Simulation summary

r2SCAN predicts that an O atom (bonded to 3 In; to 4 In without the defect; 3.17 Å from the defect) at an O vacancy (charge 0; the missing O was bonded to 3 In; nearest metals In at 1.8 Å, In at 2.3 Å, In at 2.3 Å, In at 3.1 Å and In at 3.6 Å) in amorphous In-Ga-Zn-O (In:Ga:Zn = 10:1:1) (remark: not checked against measurements; a learned potential made the glass; it may ionize in a larger cell; with the core hole its sign may differ) has an initial-state O 1s binding-energy shift (relative to its element's mean in the defect-free film) of -0.34 eV and an initial-state O 1s binding-energy shift (relative to the same atom without the defect) of -0.08 eV. optB88-vdW//rev-vdW-DF2 predicts that the bond scission of adsorbed CHC that gives C2* and H* on ruthenium (10-15) (remark: the same calculation in rev-vdW-DF2 missed its lab check) has an activation barrier from the adsorbed reactant of 0.81 eV. r2SCAN+rVV10//rev-vdW-DF2 predicts that solid Al(C8H19N2)Cl2 (C8H19N2 has SMILES CN(C)CC[N-]C(C)(C)C) (molecular crystal, space group P21, 2 formula units per primitive cell) (remark: the same calculation in rev-vdW-DF2 missed its lab check on differences between like compounds) has a static sublimation energy (no vibrations) of 115.0 kJ/mol and a sublimation enthalpy at 298 K (estimated as the static energy minus 2RT) of 110.0 kJ/mol. RPBE gives a single ruthenium atom adsorbed on the silicon-terminated (210) face of RuSi in the CsCl structure (ideal cut, lowest-energy termination) (remark: the same calculation in r2SCAN missed its lab check on pure metals' adatoms; a lower path may exist; uses lower magnetic states in which it wasn't relaxed; this ideal face wouldn't be stable in equilibrium) a migration barrier (across [001]) of 3.09 eV and an activation energy of diffusion, formation plus migration (across [001], stoichiometric crystal at 300 °C) of 4.01 eV. r2SCAN (VASP) predicts that Ni_i at the (111) ESF in cubic Si (space group Fd-3m) (charge 0) (remark: not checked against measurements) has a segregation energy (on the lowest site in or beside the fault, negative if bound) of -0.337 eV. CCSD(T)//ωB97X-D3(BJ) predicts that the gas-phase dissociative ionization e⁻ + AlH(NEtMe) → Al(NEtMe) + H⁺ + 2 e⁻ (remark: not checked against measurements) has a thermochemical threshold energy at 0 K of 15.35 eV. transition-state theory on HSE06-D3(BJ)//r2SCAN+rVV10 predicts that the reaction Mo(C6H6)* + H2 → Mo(H2)* + C6H6 (with the co-reactant's H-H bond parted) on amorphous Si3N4 with 4.3 NH2 and 4.3 NH per nm², carrying the product of Mo(C6H6)2 → Mo(C6H6)* + C6H6 (1.16 nm² cell, gas at 10 Pa) (remark: not checked against measurements; a higher saddle may lie on the way; a lower path may exist; a structure isn't fully relaxed; includes a rearrangement of the surface; its edge-sharing tetrahedra may be unusually reactive; its electronic state is in doubt; one patch of a glass that a learned potential made; the adsorbed molecule has a nearly broken bond; the precursor's own reaction is doubtful; the products lie above the transition state; the saddle may be that of another motion; the slab has a lower form; with estimated vibrations) has a log10 of the rate constant of the reaction from the adsorbed state in s⁻¹ (250 °C) of -8.1. ωB97M(2)//PBE0-D3(BJ) gives the gas-phase reaction SiCl3N(C(CH3)(NCH3))(CH3) → CH3NC(CH3)NCH2 + SiHCl3 (remark: not checked against measurements) a reaction enthalpy at 298 K of 211.9 kJ/mol. r2SCAN+rVV10 gives wurtzite ZnO containing 16.7 at.% magnesium relative to total cations ((0001) film at +1% biaxial strain, one quasi-random Zn40Mg8O48 cell, uniform polarization reversal through the layered hexagonal structure) a volume per cation site (at the transition state) of 21.63 Å³, a c/a ratio (at the transition state) of 1.437 and a theoretical band gap (at the transition state) of 1.9 eV. HSE06 gives substitutional Cr on the Hf site (Cr_Hf) in monoclinic HfO2 (in its lowest form at each charge) (remark: the supercell may bias an open shell's anisotropy; not checked against measurements) a change in formation energy at a hydrostatic volume change of -1.5% (charge -2, Fermi level at the valence band top) of 88 meV, a change in formation energy at a hydrostatic volume change of +1.5% (charge -2, Fermi level at the valence band top) of -74 meV, a change in formation energy at -2% biaxial strain in the (001) plane (charge -2, Fermi level at the valence band top) of 375 meV, a change in formation energy at +2% biaxial strain in the (001) plane (charge -2, Fermi level at the valence band top) of -295 meV, a change in formation energy at -1% strain under uniaxial stress along [100] (charge -2, Fermi level at the valence band top) of 83 meV and a change in formation energy at +1% strain under uniaxial stress along [100] (charge -2, Fermi level at the valence band top) of -89 meV. B2GP-PLYP-D3(BJ)//ωB97X-D3(BJ) gives the gas-phase electron-impact dissociative ionization e + PH2(SH) → PH(SH)⁺ + H + 2e (remark: not checked against measurements) a thermochemical threshold energy at 0 K of 11.20 eV. B2GP-PLYP-D3(BJ)//ωB97X-D3(BJ) gives the gas-phase dissociation P(OEt)2 → P(OEt) + OEt (remark: not checked against measurements; a structure keeps a stray imaginary mode) a bond dissociation energy at 0 K of 3.54 eV.